Simulation summary

free-standing (001) slab of monoclinic (P21/c) Hf0.5Zr0.5O2 with 6 cation layers, Hf and Zr in alternate planes, 2×1 cell, bare, doped with 1 Si for Hf per 53 Å² cell, dopants in the second cation layer at the face with the lower vacuum level before doping
functional: PBEsol on r²SCAN+rVV10 geometries
remark: the same calculation in r2SCAN+rVV10 missed its lab check
segregation energy from the film's middle (negative if favorable): -0.024 eV per Si

a free-standing (001) film of 6 cation layers cut from antipolar orthorhombic (Pbca) ZrO2, indexed on a 10.1 × 5.3 × 5.1 Å cell, bare, doped with 1 Si for Zr per 53 Å² cell, dopants in the second cation layer
functional: LDA on r²SCAN+rVV10 geometries
remark: the same calculation in r2SCAN+rVV10 missed its lab check
segregation energy from the film's middle (negative if favorable): -1.321 eV per Si